DFT results

DFT (r2SCAN) gives monoclinic Ce$_2$Br$_5$ (cerium bromide) (P2$_1$/m) a formation energy of -2.27 eV/atom.
DFT (PBEsol) predicts that trigonal N2 Sb1 U2 (P$\bar{3}$m1) has a formation energy of -1.11 eV/atom.
DFT (r2SCAN) predicts that tetragonal Ag1 Cl5 F1 Te1 (I4mm) has a formation energy of -0.78 eV/atom.
DFT (LDA) predicts that B4AlSbP2As2 (Imm2) has a formation energy of -0.03 eV/atom.